Computed values

We ran r2SCAN meta-GGA on a Si dangling bond (backed by two Si and one O) near the interface of Al2O3 on Si(001) (0.6 Å into the Si from interface 2, the lower (001) face of Si against Al2O3, total charge 0, reaction: Si-H + HF → Si-F + H2) (remark: one path at one site in one model; not checked against measurements) and found that its forward activation energy is 0.46 eV, its activation energy for the reverse reaction, Ea,r is 1.65 eV and its ΔE_rxn is -1.18 eV.

When a Ge dangling bond with mixed back-bonding (two Si, one Ge) near SiO2-covered relaxed Si0.5Ge0.5(001) (0.5 Å into the Si0.5Ge0.5 from interface 2, total charge 0, reaction: Ge• + HCl → Ge-Cl + H) is calculated with LC-ωPBE (remark: one path at one site in one model; a route with other bond changes is lower; the released atom ends up bonded, not free; not checked against measurements), the forward activation energy is 1.11 eV and the activation energy for the reverse reaction, Ea,r is 1.69 eV.

We ran r2SCAN meta-GGA on a Si dangling bond (backed by three Si, a centre of the Pb family) near the interface of SiO2 on fully strained Si0.75Ge0.25(110) (a∥ = a_Si) (0.7 Å into the Si0.75Ge0.25 from interface 2, total charge 0, reaction: Si-H + H2O → Si-OH + H2) (remark: one path at one site in one model; the bonds that change differ from those named; the reactants have a lower arrangement; not checked against measurements) and found that its forward activation energy is 1.23 eV.

When a •N≡Ga3 center near the interface of Al₂O₃ on GaN(0001) (1.0 Å into the GaN from interface 2, the N face, (000-1), of GaN against Al2O3, total charge 0, reaction: N-H → bare N + H on a nearby anion) is calculated with HISS (remark: one path at one site in one model; not checked against measurements), the forward activation energy is 1.65 eV, the activation energy for the reverse reaction, Ea,r is 0.12 eV and the ΔE_rxn is 1.53 eV.

When a regular Si-Si bond near the interface of SiO2 on Si(001) (model 3) (1.6 Å into the Si from interface 1, total charge 0, reaction: Si-Si + NH3 → Si-NH2 + H-Si) is calculated with RPBE (remark: one path at one site in one model; more than one step, with one saddle converged; not checked against measurements), the forward activation energy is 2.75 eV and the activation energy for the reverse reaction, Ea,r is 1.50 eV.

We ran r2SCAN meta-GGA on a regular O atom near the interface of nitrided SiO2 on the polar faces of 4H-SiC (1.5 Å into the amorphous SiO2 from interface 2, the C face, (000-1), of 4H-SiC against nitrided SiO2, total charge +1, reaction: H in a bond of the channel → H on the interface's O) (remark: one path at one site in one model; not checked against measurements) and found that its forward activation energy is 0.55 eV, its activation energy for the reverse reaction, Ea,r is 1.63 eV and its ΔE_rxn is -1.07 eV.

When an N dangling bond (backed by three Ga) near the interface of SiO2 on the polar faces of GaN (0.9 Å into the GaN from interface 2, the N face, (000-1), of GaN against SiO2, total charge 0, reaction: N-H + H′2 → N-H′ + HH′) is calculated with HSE06 hybrid DFT (remark: one path at one site in one model; an end point may not be fully relaxed; not checked against measurements), the forward activation energy is 2.47 eV, the activation energy for the reverse reaction, Ea,r is 2.47 eV and the ΔE_rxn is 0.00 eV.

We ran r2SCAN meta-GGA on defect-free O site near the all-amorphous interface of SiO2 on InGaZnO4, atomistic model 2 (2.9 Å into the amorphous SiO2 from interface 1, total charge +1, reaction: O-H → H on another O, sought towards the channel's middle) (remark: one path at one site in one model; only one step of a longer route, starting from an intermediate; not checked against measurements) and found that its forward activation energy is 0.78 eV, its activation energy for the reverse reaction, Ea,r is 1.97 eV and its ΔE_rxn is -1.19 eV.

When a (Ga2Al)≡N• dangling bond near the Si3N4/polar Al0.25Ga0.75N interfaces (0.8 Å into the Al0.25Ga0.75N from interface 2, the N face, (000-1), of Al0.25Ga0.75N against Si3N4, total charge 0, reaction: N-H + H′2 → N-H′ + HH′) is calculated with r2SCAN meta-GGA (remark: one path at one site in one model; more than one step, with one saddle converged; not checked against measurements), the forward activation energy is 1.78 eV and the activation energy for the reverse reaction, Ea,r is 1.78 eV.

When a dangling bond of Ge3≡Ge• type near the Ge(001)/SiO2 interface (1.1 Å into the Ge from interface 2, total charge 0, reaction: Ge• + H2O → Ge-OH + H) is calculated with r2SCAN meta-GGA (remark: one path at one site in one model; the released atom ends up bonded, not free; a higher saddle may be missing; not checked against measurements), the forward activation energy is 1.72 eV and the activation energy for the reverse reaction, Ea,r is 0.67 eV.

When V_N defect in the interface region of Al2SiO5 on GaN(0001) (6.2 Å into the GaN from interface 2, the N face, (000-1), of GaN against Al2SiO5, total charge +1, reaction: the N vacancy + H2 → 2 H on its cations) is calculated with r2SCAN meta-GGA (remark: one path at one site in one model; the H2 is bound to the site; the start was held apart, and is no minimum; a doubtful saddle; no saddle lies above both ends; not checked against measurements), the forward activation energy is 0.00 eV.

We ran r2SCAN meta-GGA on non-defect Si-O bond near the interface of a-SiO2 covered by a-HfO2 (1.3 Å into the amorphous SiO2 from interface 1, total charge 0, reaction: among the atoms of Si-O + HCl, a step that breaks Cl-H and forms O-H and Si-Cl) (remark: one path at one site in one model; a more direct path may be much lower; more than one step, with one saddle converged; not checked against measurements) and found that its forward activation energy is 2.72 eV.